Computed values

Crystal, Case, Theory, Remark, Result
an isolated pair of neutral Co and Mo atoms, "lowest electronic state found, spin-unrestricted", scalar-relativistic CCSD(T), unlike r2SCAN's, net number of unpaired electrons at 0.6 Å 3
gas-phase ion-pair formation e⁻ + SnCl(OMe) → SnCl⁺ + OCH3⁻ + e⁻, -, ωB97M-V//ωB97X-D3(BJ), not checked against measurements, thermochemical threshold at 0 K 9.08 eV
bixbyite In2O3, "substitutional Cu on the In site, S6-symmetric In site, charge +2, no free-carrier scattering, 1e20 defects/cm³", HSE06 (partly with r2SCAN force constants) + T-matrix and Boltzmann transport, the same calculation in r2SCAN missed its lab check on dopants that give free carriers; the defect's scattering is probably a little low, κ_lat(200 K) 18.9 W m⁻¹ K⁻¹; κ_lat(400 K) 8.66 W m⁻¹ K⁻¹; κ_lat(600 K) 5.93 W m⁻¹ K⁻¹
third transition state in the aqueous cleavage of the Si-O bond of Si(OH)F2-OSiH3 (a cluster model of SiO2) by HF2⁻ with NH4⁺, "3 further explicit waters, etchant at 1 mol/L, its parts already together, associative path; at this point: 2 H transfers", ωB97M-V/SMD//B3LYP-D4, -, Si–O(leaving group) Wiberg bond index 0.50; IAO partial charge of the central Si 1.95 e; IAO atomic charge on the departing O atom -1.00 e
Cu(111) (clean surface), "reaction C4H10N* + H2 → BuNH2 + H* at a full inhibitor layer of butylamine (bound by BuNH2 → C4H10N* + ½ H2; 6.1 per nm²), 1.48 nm² cell", optB88-vdW//r2SCAN+rVV10, r2SCAN+rVV10 missed its lab check on layers' densities and losses; a higher saddle may lie on the way; an unconfirmed saddle; the saddle may be that of another motion, ETS relative to the separated reactants 0.72 eV; highest barrier measured from an on-path minimum 0.26 eV
the reaction CHCCHCCH* → CHCCH* + CHC* on Si-terminated PtSi(011) (axes b < a < c), -, r2SCAN+rVV10//rev-vdW-DF2, the same calculation in rev-vdW-DF2 missed its lab check; a much lower path may exist, activation energy from the adsorbed reactant 2.34 eV
dissociation of adsorbed Si2H6 into 2 adsorbed SiH3 on the Si-terminated NbSi2(10-12) surface, -, RPBE//rev-vdW-DF2, it probably has a faster way to split; the saddle is mainly another motion than the bond's breaking, activation energy from the adsorbed reactant 0.33 eV; transition-state energy relative to the gas-phase reactant 0.19 eV
excess Al atom in non-crystalline Al3O3N, "charge +1, Fermi level at mid-gap, mean over cells' lowest sites", HSE06 on r2SCAN geometries, not checked against measurements; a learned potential made the glass, formation energy with μ_Al set to the energy of an isolated Al atom -3.20 eV
low-density amorphous InGaZnO4 (5.53 g/cm³), "In atom (bonded to 6 O; 2.56 Å from the defect) at interstitial H (charge -1; as a hydroxyl; nearest metals In at 2.6 Å, In at 2.7 Å, In at 2.9 Å, Ga at 3.1 Å and In at 3.3 Å)", r²SCAN, "not checked against measurements; a learned potential made the glass; metals trap two of the electrons, and in HSE06 such forms are almost never as stable as charge +1; without the cell's charged background, about 0.2 eV higher per unit of positive charge; with the core hole its sign may differ", "In 1s binding energy shift in the initial-state approximation, relative to the In mean in the pristine film -0.32 eV; initial-state In 1s core-level binding energy shift relative to the same atom in the defect-free structure -0.24 eV"
amorphous SiO2 surface with an OH density of 4.1 nm⁻², "reaction O-[C6H15Si]* + MoCl5 → O-MoCl4* + [C6H15Si]Cl at a full inhibitor layer of butyl(dimethylamino)dimethylsilane (bound by SiMe2(nBu)(NMe2) + H* → SiC6H15* + C2H7N; 2.1 per nm²), 1.45 nm² cell, gas at 10 Pa", transition-state theory on rev-vdW-DF2//r2SCAN+rVV10, not checked against measurements; an unconfirmed saddle; one patch of a glass that a learned potential made; the slab has a lower form; with estimated vibrations, "log k (base 10, k in s⁻¹) for the surface reaction from the adsorbed state at 400 °C -5.4"
non-polar orthorhombic (Pbcn) Hf0.25Zr0.75O2, "stress-free, one quasi-random Zr24Hf8O64 cell", r2SCAN+rVV10, -, ECN of Hf 5.8; mean Hf bond length 2.081 Å; ECN of Zr 5.8; mean Zr bond length 2.096 Å; ECN of O 2.9; mean O bond length 2.092 Å
amorphous In-Ga-Zn oxide (In:Ga:Zn = 1:3:2), "In atom (bonded to 5 O at 2.08 to 2.16 Å), defect-free, quenched sample 7", r2SCAN with semicore states, "such values missed their lab check, which had only other elements; a learned potential made the glass", ¹¹⁵In C_Q 283 MHz